compound	space group	case	functional	remark	result
Cd7ZnS7Te	R3m	In substituting for Cd (site 4 of 7), 1 in 21	r²SCAN	-	unit-cell parameter a 4.175 Å; lattice parameter c 82.41 Å; average of the 4 shortest interatomic distances from the doping site 2.632 Å; change in cell volume per atom 0.757 %
Rh6Ni5Pt3	Amm2	-	r²SCAN	-	net magnetic moment μ 0.68 μB/atom
Hf2Si	I4/mcm	Ag at the Hf position (Ag_Hf), on 1 of 16 sublattice sites	r²SCAN+SOC	doubtful: it includes the strain energy of another functional's geometry	substitutional energy 2.67 eV
zircon-type YbVO4	-	(1 0 0) slab, film 10.5 angstroms in thickness	DFT-LDA	doubtful: it includes the strain energy of another functional's geometry	surface energy γ 0.69 J/m2
Ca3ScTi2O9	P-3m1	-	rMS-RPBEl	-	V/N 12.6 A^3/atom
NiCu8	I4/mmm	(0 0 1) slab, film 3.6 angstroms in thickness	r²SCAN	-	surface energy γ 1.86 J/m2
BaAg2SiSTe3	P1	-	HSEsol	-	computed widest DOS gap near the Fermi level EF 1.165 eV; computed E_LUMO − E_HOMO 1.165 eV
Sn3Si4Ge7	R3	-	HSEsol	-	computed widest DOS gap near the Fermi level EF 1.008 eV; computed E_LUMO − E_HOMO 1.008 eV
SrNi6P2	P4/mmm	neutral Ni vacancy (V_Ni) (14-fold site), 36-site supercell	r²SCAN	-	mean density of states in a window of roughly ±0.4 eV centred on EF 0.886 states/eV per atom; spin polarization near the Fermi level -28.07 %; largest single-site spin moment (m_max) 0.807 μB
CaGe2As2	R-3m	two-dimensional structure, thickness 1 layer	HSE	-	computed min. direct gap 1.614 eV
Ca3La2	R-3m	-	HSE	-	mean density of states in a window of roughly ±0.2 eV centred on EF 0.928 states/eV per atom
Ca6AuAg	I4/mmm	(1 0 0) slab, film 13.0 angstroms in thickness	vdW-DF2	-	vacuum work function 3.10 eV